Computed values

Bi2CuO4 in C2/c by PBEsol → frontier d-band width W 1.07 eV, largest hopping integral in the frontier d bands 0.059 eV, frontier d-level spread 0.00 eV
MgTiSeCl3 in P3m1, bands: r2scan by r²SCAN → frontier d-band width W 1.41 eV, largest hopping integral in the frontier d bands 0.274 eV, number of dimensions spanned by the strong hopping paths 2, frontier d-level spread 0.15 eV
orthorhombic CaMoO3 in Pnma, #62, bands: r2scan by r²SCAN → frontier d-band width W 3.04 eV, largest hopping integral in the frontier d bands 0.378 eV, frontier d-level spread 0.24 eV
beta-TiBr3 in P6_3/mcm, #193, bands: r2scan by r²SCAN → frontier d-band width W 3.48 eV, largest hopping integral in the frontier d bands 0.598 eV, number of dimensions spanned by the strong hopping paths 1, frontier d-level spread 1.54 eV
Na2CuF4 in P21/c, bands: r2scan by r²SCAN → frontier d-band width W 0.20 eV, largest hopping integral in the frontier d bands 0.019 eV, frontier d-level spread 0.00 eV
β-KFeSiO4, bands: r2scan by r²SCAN → frontier d-band width W 1.80 eV, largest hopping integral in the frontier d bands 0.124 eV, frontier d-level spread 1.30 eV
CdI2-type VBr2 in P-3m1 by PBEsol → frontier d-band width W 1.05 eV, largest hopping integral in the frontier d bands 0.182 eV, frontier d-level spread 0.07 eV
bunsenite (NiO) by PBEsol → frontier d-band width W 4.18 eV, largest hopping integral in the frontier d bands 0.373 eV, frontier d-level spread 1.03 eV
monoclinic VCl4 in P2/m, #10, bands: r2scan by r²SCAN → frontier d-band width W 1.35 eV, largest hopping integral in the frontier d bands 0.128 eV, frontier d-level spread 0.57 eV
tetragonal Ba2CuZrO5 in P4/mmm, #123 by PBEsol → frontier d-band width W 1.10 eV, largest hopping integral in the frontier d bands 0.124 eV, frontier d-level spread 0.00 eV
K2NaFeF6 in Fm-3m by PBEsol → frontier d-band width W 1.62 eV, largest hopping integral in the frontier d bands 0.029 eV, frontier d-level spread 1.45 eV
VO2(M1) in P2_1/c, #14 by PBEsol → frontier d-band width W 2.64 eV, largest hopping integral in the frontier d bands 0.293 eV, number of dimensions spanned by the strong hopping paths 3, frontier d-level spread 0.67 eV
α-FeSO4 by PBEsol → frontier d-band width W 2.07 eV, largest hopping integral in the frontier d bands 0.170 eV, frontier d-level spread 1.04 eV